DFT results

Within DFT-r2SCAN, an O atom (bonded to 2 In and 2 Zn; 2.60 Å from the defect) at an O vacancy holding two H (charge 0; as two H on metals; the missing O was bonded to 1 In and 3 Zn; nearest metals Zn at 1.8 Å, In at 1.8 Å, Zn at 2.2 Å, Zn at 2.7 Å and In at 3.2 Å) in amorphous indium zinc oxide with an atomic In:Zn ratio of 1:2 (remark: not checked against measurements; a learned potential made the glass; with the core hole its sign may differ) is found to have an O 1s binding energy shift in the initial-state approximation, relative to the O mean in the pristine film of -0.28 eV and an initial-state O 1s core-level shift (CLS) from the same atom's binding energy in the pristine structure of -0.20 eV. Within DFT-r2SCAN, an O atom (bonded to 1 In, 1 Ga and 1 Zn; 3.03 Å from the defect) at an O vacancy (charge +2; the missing O was bonded to 2 Ga and 2 Zn; nearest metals Ga at 1.9 Å, Zn at 2.4 Å, Ga at 2.4 Å, Zn at 2.5 Å and Zn at 3.6 Å) in amorphous In-Ga-Zn oxide (In:Ga:Zn = 2:1:3) (remark: not checked against measurements; a learned potential made the glass; includes a lasting rearrangement of the glass; without the cell's charged background, about 0.2 eV higher per unit of positive charge; with the core hole its sign may differ) is found to have an O 1s binding energy shift in the initial-state approximation, relative to the O mean in the pristine film of -0.28 eV and an initial-state O 1s core-level shift (CLS) from the same atom's binding energy in the pristine structure of 0.04 eV. An O atom (neighbours Ga at 1.82 Å (which has 4 O), Ga at 1.85 Å (4 O), In at 2.16 Å (6 O); 3.89 Å from the defect) at an O vacancy (charge +2; the missing O was bonded to 1 In and 2 Ga; nearest metals Ga at 2.1 Å, Ga at 2.2 Å, In at 2.9 Å, In at 3.3 Å and Ga at 3.4 Å) in amorphous indium gallium oxide with an atomic In:Ga ratio of 1:2 was studied in DFT-r2SCAN (remark: not checked against measurements; a learned potential made the glass; without the cell's charged background, about 0.2 eV higher per unit of positive charge; with the core hole its sign may differ), where its O 1s binding energy shift in the initial-state approximation, relative to the O mean in the pristine film equals 0.34 eV and its initial-state O 1s core-level shift (CLS) from the same atom's binding energy in the pristine structure equals 0.88 eV. An O atom (bonded to 1 Ga and 2 Zn; 3.21 Å from the defect) at interstitial H (charge +1; as a hydroxyl; nearest metals Ga at 2.4 Å, In at 2.6 Å, Zn at 2.7 Å, Ga at 2.9 Å and Zn at 3.4 Å) in low-density amorphous InGaZnO₄ (5.24 g/cm³) was studied in DFT-r2SCAN (remark: not checked against measurements; a learned potential made the glass; without the cell's charged background, about 0.2 eV higher per unit of positive charge; with the core hole its sign may differ), where its O 1s binding energy shift in the initial-state approximation, relative to the O mean in the pristine film equals 0.05 eV and its initial-state O 1s core-level shift (CLS) from the same atom's binding energy in the pristine structure equals -0.02 eV. Within DFT-r2SCAN, an O atom (bonded to 3 Ga; 3.28 Å from the defect) at an O vacancy (charge +2; the missing O was bonded to 4 Ga; nearest metals Ga at 2.1 Å, Ga at 2.2 Å, Ga at 2.3 Å, Ga at 2.5 Å and Ga at 3.4 Å) in Ga₂O₃ in the amorphous phase (remark: not checked against measurements; a learned potential made the glass; without the cell's charged background, about 0.2 eV higher per unit of positive charge; with the core hole its sign may differ) is found to have an O 1s binding energy shift in the initial-state approximation, relative to the O mean in the pristine film of 0.34 eV and an initial-state O 1s core-level shift (CLS) from the same atom's binding energy in the pristine structure of 0.35 eV. An O atom (bonded to 1 In and 2 Ga; 3.72 Å from the defect) (the lower in shift of 2 such) at interstitial H (charge -1; as a hydroxyl; nearest metals In at 2.4 Å, Ga at 2.6 Å, In at 2.8 Å, Ga at 3.1 Å and Ga at 3.3 Å) in amorphous indium gallium oxide with an atomic In:Ga ratio of 1:1 was studied in DFT-r2SCAN (remark: not checked against measurements; a learned potential made the glass; metals trap two of the electrons, and in HSE06 such forms are almost never as stable as charge +1; without the cell's charged background, about 0.2 eV higher per unit of positive charge; with the core hole its sign may differ), where its O 1s binding energy shift in the initial-state approximation, relative to the O mean in the pristine film equals -0.46 eV and its initial-state O 1s core-level shift (CLS) from the same atom's binding energy in the pristine structure equals -0.02 eV. Within DFT-r2SCAN, an O atom (bonded to 1 Ga and 3 Zn; 3.80 Å from the defect) at an O vacancy (charge +2; the missing O was bonded to 1 Ga and 3 Zn; nearest metals Ga at 2.0 Å, Zn at 2.1 Å, Zn at 2.7 Å, Zn at 2.8 Å and Ga at 3.4 Å) in non-crystalline In–Ga–Zn oxide with [In]:[Ga]:[Zn] = 1:3:6 (remark: not checked against measurements; a learned potential made the glass; without the cell's charged background, about 0.2 eV higher per unit of positive charge; with the core hole its sign may differ) is found to have an O 1s binding energy shift in the initial-state approximation, relative to the O mean in the pristine film of 0.13 eV and an initial-state O 1s core-level shift (CLS) from the same atom's binding energy in the pristine structure of 0.06 eV. An O atom (neighbours Ga at 1.86 Å (which has 4 O), Ga at 1.89 Å (3 O), Ga at 2.15 Å (5 O); 3.18 Å from the defect) at an O vacancy holding one H (charge -1; as H on metal; the missing O was bonded to 3 Ga and 1 Zn; nearest metals Ga at 1.6 Å, Ga at 1.7 Å, Ga at 2.3 Å, Zn at 2.6 Å and Ga at 3.4 Å) in amorphous gallium zinc oxide with an atomic Ga:Zn ratio of 5:1 was studied in DFT-r2SCAN (remark: not checked against measurements; a learned potential made the glass; metals trap two of the electrons; without the cell's charged background, about 0.2 eV higher per unit of positive charge; with the core hole its sign may differ), where its O 1s binding energy shift in the initial-state approximation, relative to the O mean in the pristine film equals -0.68 eV and its initial-state O 1s core-level shift (CLS) from the same atom's binding energy in the pristine structure equals -0.42 eV. An O atom (bonded to 1 In, 1 Ga and 2 Zn; 3.70 Å from the defect) at interstitial H (charge +1; as a hydroxyl; nearest metals Zn at 2.5 Å, In at 2.7 Å, Zn at 2.7 Å, In at 2.8 Å and In at 3.5 Å) in non-crystalline In–Ga–Zn oxide with [In]:[Ga]:[Zn] = 2:1:2 was studied in DFT-r2SCAN (remark: not checked against measurements; a learned potential made the glass; includes a lasting rearrangement of the glass; without the cell's charged background, about 0.2 eV higher per unit of positive charge; with the core hole its sign may differ), where its O 1s binding energy shift in the initial-state approximation, relative to the O mean in the pristine film equals 0.36 eV and its initial-state O 1s core-level shift (CLS) from the same atom's binding energy in the pristine structure equals -0.06 eV. An O atom (bonded to 2 In and 1 Zn; to 3 In and 1 Zn without the defect; 2.78 Å from the defect) at an O vacancy (charge +2; the missing O was bonded to 1 In and 3 Zn; nearest metals Zn at 1.8 Å, Zn at 2.0 Å, In at 2.7 Å, Zn at 2.7 Å and In at 3.3 Å) in amorphous In-Zn oxide (In:Zn = 2:1) was studied in DFT-r2SCAN (remark: not checked against measurements; a learned potential made the glass; without the cell's charged background, about 0.2 eV higher per unit of positive charge; with the core hole its sign may differ), where its O 1s binding energy shift in the initial-state approximation, relative to the O mean in the pristine film equals -0.30 eV and its initial-state O 1s core-level shift (CLS) from the same atom's binding energy in the pristine structure equals -0.09 eV. An O atom (bonded to 3 Ga; 3.00 Å from the defect) at interstitial H (charge -1; as a hydroxyl; nearest metals Ga at 2.6 Å, In at 2.7 Å, Ga at 2.8 Å, Ga at 2.9 Å and Ga at 3.2 Å) in amorphous In-Ga oxide (In:Ga = 1:5) was studied in DFT-r2SCAN (remark: not checked against measurements; a learned potential made the glass; metals trap two of the electrons, and in HSE06 such forms are almost never as stable as charge +1; includes a lasting rearrangement of the glass; without the cell's charged background, about 0.2 eV higher per unit of positive charge; with the core hole its sign may differ), where its O 1s binding energy shift in the initial-state approximation, relative to the O mean in the pristine film equals -0.03 eV and its initial-state O 1s core-level shift (CLS) from the same atom's binding energy in the pristine structure equals 0.24 eV. An O atom (bonded to 2 Ga and 1 Zn; 3.02 Å from the defect) at interstitial H (charge -1; as a hydroxyl; nearest metals Zn at 2.4 Å, Ga at 2.5 Å, Ga at 2.6 Å, Zn at 2.6 Å and Ga at 2.9 Å) in amorphous gallium zinc oxide with an atomic Ga:Zn ratio of 1:1 was studied in DFT-r2SCAN (remark: not checked against measurements; a learned potential made the glass; metals trap two of the electrons; without the cell's charged background, about 0.2 eV higher per unit of positive charge; with the core hole its sign may differ), where its O 1s binding energy shift in the initial-state approximation, relative to the O mean in the pristine film equals 0.09 eV and its initial-state O 1s core-level shift (CLS) from the same atom's binding energy in the pristine structure equals 0.01 eV. An O atom (bonded to 2 Ga and 1 Zn; 2.85 Å from the defect) at an O vacancy (charge +2; the missing O was bonded to 1 Ga and 2 Zn; nearest metals Zn at 2.3 Å, Zn at 2.6 Å, Ga at 2.9 Å, Zn at 3.1 Å and Zn at 3.1 Å) in amorphous gallium zinc oxide with an atomic Ga:Zn ratio of 1:2 was studied in DFT-r2SCAN (remark: not checked against measurements; a learned potential made the glass; without the cell's charged background, about 0.2 eV higher per unit of positive charge; with the core hole its sign may differ), where its O 1s binding energy shift in the initial-state approximation, relative to the O mean in the pristine film equals 0.27 eV and its initial-state O 1s core-level shift (CLS) from the same atom's binding energy in the pristine structure equals 0.09 eV. An O atom (bonded to 3 In and 1 Ga; 3.34 Å from the defect) at an O vacancy with one H 2.6 Å away (charge -1; as H on metal; the missing O was bonded to 3 In; the metals nearest to the vacant site are In at 1.6 Å, In at 2.2 Å, In at 2.5 Å, In at 2.8 Å and Ga at 3.0 Å) in amorphous indium gallium oxide with an atomic In:Ga ratio of 3:1 was studied in DFT-r2SCAN (remark: not checked against measurements; a learned potential made the glass; it may ionize in a larger cell; metals trap two of the electrons, and in HSE06 such forms are almost never as stable as charge +1; without the cell's charged background, about 0.2 eV higher per unit of positive charge; with the core hole its sign may differ), where its O 1s binding energy shift in the initial-state approximation, relative to the O mean in the pristine film equals -0.06 eV and its initial-state O 1s core-level shift (CLS) from the same atom's binding energy in the pristine structure equals -0.08 eV. An O atom (bonded to 2 In and 1 Zn; to 3 In and 1 Zn without the defect; 1.62 Å from the defect) at interstitial H (charge +1; as a hydroxyl; nearest metals In at 2.5 Å, In at 2.6 Å, Zn at 2.6 Å, In at 2.7 Å and Zn at 2.7 Å) in non-crystalline In–Ga–Zn oxide with [In]:[Ga]:[Zn] = 5:1:3 was studied in DFT-r2SCAN (remark: not checked against measurements; a learned potential made the glass; without the cell's charged background, about 0.2 eV higher per unit of positive charge; with the core hole its sign may differ), where its O 1s binding energy shift in the initial-state approximation, relative to the O mean in the pristine film equals -0.19 eV and its initial-state O 1s core-level shift (CLS) from the same atom's binding energy in the pristine structure equals 0.19 eV. Within DFT-r2SCAN, an O atom (bonded to 4 Zn; 3.15 Å from the defect) at an O vacancy holding one H (charge -1; as H on metal; the missing O was bonded to 1 Ga and 3 Zn; nearest metals Ga at 1.7 Å, Zn at 1.8 Å, Zn at 2.3 Å, Zn at 2.6 Å and Zn at 3.1 Å) in amorphous gallium zinc oxide with an atomic Ga:Zn ratio of 1:5 (remark: not checked against measurements; a learned potential made the glass; it may ionize in a larger cell; metals trap two of the electrons, and in HSE06 such forms are almost never as stable as charge +1; without the cell's charged background, about 0.2 eV higher per unit of positive charge; with the core hole its sign may differ) is found to have an O 1s binding energy shift in the initial-state approximation, relative to the O mean in the pristine film of -0.05 eV and an initial-state O 1s core-level shift (CLS) from the same atom's binding energy in the pristine structure of -0.05 eV. An O atom (bonded to 2 Ga and 1 Zn; 3.53 Å from the defect) at an O vacancy holding two H (charge +2; as one H on metal and a hydroxyl; the missing O was bonded to 3 Ga and 1 Zn; nearest metals Ga at 1.8 Å, Ga at 2.0 Å, Ga at 2.4 Å, Zn at 2.7 Å and Ga at 3.5 Å) in amorphous In-Ga-Zn oxide (In:Ga:Zn = 1:4:1) was studied in DFT-r2SCAN (remark: not checked against measurements; a learned potential made the glass; without the cell's charged background, about 0.2 eV higher per unit of positive charge; with the core hole its sign may differ), where its O 1s binding energy shift in the initial-state approximation, relative to the O mean in the pristine film equals 0.03 eV and its initial-state O 1s core-level shift (CLS) from the same atom's binding energy in the pristine structure equals 0.08 eV. An O atom (bonded to 3 In and 1 Ga; to 2 In and 1 Ga without the defect; 3.05 Å from the defect) at an O vacancy holding two H (charge +2; as one H on metal and a hydroxyl; the missing O was bonded to 2 In and 2 Ga; nearest metals Ga at 1.8 Å, Ga at 1.9 Å, In at 2.7 Å, In at 3.2 Å and Ga at 3.5 Å) in amorphous In-Ga oxide (In:Ga = 2:1) was studied in DFT-r2SCAN (remark: not checked against measurements; a learned potential made the glass; includes a lasting rearrangement of the glass; without the cell's charged background, about 0.2 eV higher per unit of positive charge; with the core hole its sign may differ), where its O 1s binding energy shift in the initial-state approximation, relative to the O mean in the pristine film equals 0.68 eV and its initial-state O 1s core-level shift (CLS) from the same atom's binding energy in the pristine structure equals 0.25 eV. An O atom (bonded to 2 In and 1 Ga; 3.72 Å from the defect) at an O vacancy (charge 0; the missing O was bonded to 4 In; nearest metals In at 1.8 Å, In at 2.0 Å, In at 2.4 Å, In at 2.7 Å and In at 3.6 Å) in non-crystalline In–Ga–Zn oxide with [In]:[Ga]:[Zn] = 4:1:1 was studied in DFT-r2SCAN (remark: not checked against measurements; a learned potential made the glass; it may ionize in a larger cell; with the core hole its sign may differ), where its O 1s binding energy shift in the initial-state approximation, relative to the O mean in the pristine film equals 0.12 eV and its initial-state O 1s core-level shift (CLS) from the same atom's binding energy in the pristine structure equals -0.30 eV. An O atom (bonded to 3 Ga; 3.02 Å from the defect) at an O vacancy (charge +2; the missing O was bonded to 1 In and 2 Ga; nearest metals Ga at 2.1 Å, Ga at 2.3 Å, In at 3.2 Å, In at 3.4 Å and Ga at 3.5 Å) in non-crystalline In–Ga–Zn oxide with [In]:[Ga]:[Zn] = 1:2:1 was studied in DFT-r2SCAN (remark: not checked against measurements; a learned potential made the glass; the structure isn't a minimum in HSE06; includes a lasting rearrangement of the glass; without the cell's charged background, about 0.2 eV higher per unit of positive charge; with the core hole its sign may differ), where its O 1s binding energy shift in the initial-state approximation, relative to the O mean in the pristine film equals 0.39 eV and its initial-state O 1s core-level shift (CLS) from the same atom's binding energy in the pristine structure equals 0.43 eV. Within DFT-r2SCAN, an O atom (bonded to 2 In and 1 Ga; to 3 In and 1 Ga without the defect; 3.45 Å from the defect) at an O vacancy with one H 2.3 Å away (charge -1; as H on metal; the missing O was bonded to 1 In and 2 Ga; the metals nearest to the vacant site are Ga at 1.7 Å, In at 1.7 Å, Ga at 2.2 Å, Zn at 3.2 Å and In at 3.2 Å) in non-crystalline In–Ga–Zn oxide with [In]:[Ga]:[Zn] = 2:1:1 (remark: not checked against measurements; a learned potential made the glass; it may ionize in a larger cell; metals trap two of the electrons, and in HSE06 such forms are almost never as stable as charge +1; without the cell's charged background, about 0.2 eV higher per unit of positive charge; with the core hole its sign may differ) is found to have an O 1s binding energy shift in the initial-state approximation, relative to the O mean in the pristine film of -0.26 eV and an initial-state O 1s core-level shift (CLS) from the same atom's binding energy in the pristine structure of -0.07 eV. Within DFT-r2SCAN, an O atom (bonded to 3 In and 1 Zn; 3.01 Å from the defect) at an O vacancy holding two H (charge +2; as one H on metal and a hydroxyl; the missing O was bonded to 3 In; nearest metals In at 1.9 Å, In at 2.3 Å, In at 2.7 Å, Zn at 3.3 Å and Zn at 3.4 Å) in amorphous indium zinc oxide with an atomic In:Zn ratio of 1:1 (remark: not checked against measurements; a learned potential made the glass; includes a lasting rearrangement of the glass; without the cell's charged background, about 0.2 eV higher per unit of positive charge; with the core hole its sign may differ) is found to have an O 1s binding energy shift in the initial-state approximation, relative to the O mean in the pristine film of 0.11 eV and an initial-state O 1s core-level shift (CLS) from the same atom's binding energy in the pristine structure of -0.18 eV. Within DFT-r2SCAN, an O atom (neighbours Zn at 2.00 Å (which has 4 O), In at 2.09 Å (4 O), Zn at 2.11 Å (4 O), In at 2.30 Å (6 O); 2.69 Å from the defect) at an O vacancy (charge +2; the missing O was bonded to 2 In and 2 Zn; nearest metals Zn at 2.1 Å, In at 2.2 Å, In at 2.3 Å, Zn at 2.4 Å and Zn at 3.2 Å) in non-crystalline In–Ga–Zn oxide with [In]:[Ga]:[Zn] = 5:1:6 (remark: not checked against measurements; a learned potential made the glass; without the cell's charged background, about 0.2 eV higher per unit of positive charge; with the core hole its sign may differ) is found to have an O 1s binding energy shift in the initial-state approximation, relative to the O mean in the pristine film of 0.66 eV and an initial-state O 1s core-level shift (CLS) from the same atom's binding energy in the pristine structure of 0.96 eV. Within DFT-r2SCAN, an O atom (bonded to 3 In and 1 Ga; 3.97 Å from the defect) at an O vacancy (charge +2; the missing O was bonded to 2 In and 1 Ga; nearest metals Ga at 1.3 Å, In at 2.4 Å, In at 2.5 Å, Zn at 2.9 Å and In at 3.3 Å) in non-crystalline In–Ga–Zn oxide with [In]:[Ga]:[Zn] = 10:1:1 (remark: not checked against measurements; a learned potential made the glass; includes a lasting rearrangement of the glass; without the cell's charged background, about 0.2 eV higher per unit of positive charge; with the core hole its sign may differ) is found to have an O 1s binding energy shift in the initial-state approximation, relative to the O mean in the pristine film of 0.31 eV and an initial-state O 1s core-level shift (CLS) from the same atom's binding energy in the pristine structure of 0.16 eV. Within DFT-r2SCAN, an O atom (neighbours Ga at 1.85 Å (which has 5 O), In at 2.09 Å (4 O), In at 2.12 Å (6 O); 3.87 Å from the defect) at interstitial H (charge -1; as H on metal; nearest metals Ga at 1.6 Å, In at 2.0 Å, Zn at 3.0 Å, Ga at 3.1 Å and In at 3.5 Å) in amorphous In-Ga-Zn oxide (In:Ga:Zn = 2:3:1) (remark: not checked against measurements; a learned potential made the glass; usually not the lowest form at this charge; includes a lasting rearrangement of the glass; without the cell's charged background, about 0.2 eV higher per unit of positive charge; with the core hole its sign may differ) is found to have an O 1s binding energy shift in the initial-state approximation, relative to the O mean in the pristine film of -0.59 eV and an initial-state O 1s core-level shift (CLS) from the same atom's binding energy in the pristine structure of -0.41 eV. Within DFT-r2SCAN, an O atom (bonded to 4 Zn; 3.49 Å from the defect) at an O vacancy (charge 0; the missing O was bonded to 1 In and 3 Zn; nearest metals Zn at 1.7 Å, In at 1.8 Å, Zn at 2.1 Å, Zn at 2.2 Å and Zn at 3.2 Å) in amorphous indium zinc oxide with an atomic In:Zn ratio of 1:5 (remark: not checked against measurements; a learned potential made the glass; includes a lasting rearrangement of the glass; with the core hole its sign may differ) is found to have an O 1s binding energy shift in the initial-state approximation, relative to the O mean in the pristine film of -0.23 eV and an initial-state O 1s core-level shift (CLS) from the same atom's binding energy in the pristine structure of 0.10 eV. An O atom (bonded to 1 In and 2 Ga; 2.63 Å from the defect) at interstitial H (charge -1; as a hydroxyl; nearest metals Ga at 2.6 Å, Ga at 2.6 Å, In at 2.6 Å, Ga at 2.6 Å and In at 2.7 Å) in non-crystalline In–Ga–Zn oxide with [In]:[Ga]:[Zn] = 3:2:1 was studied in DFT-r2SCAN (remark: not checked against measurements; a learned potential made the glass; it may ionize in a larger cell; metals trap two of the electrons, and in HSE06 such forms are almost never as stable as charge +1; without the cell's charged background, about 0.2 eV higher per unit of positive charge; with the core hole its sign may differ), where its O 1s binding energy shift in the initial-state approximation, relative to the O mean in the pristine film equals 0.34 eV and its initial-state O 1s core-level shift (CLS) from the same atom's binding energy in the pristine structure equals 0.04 eV.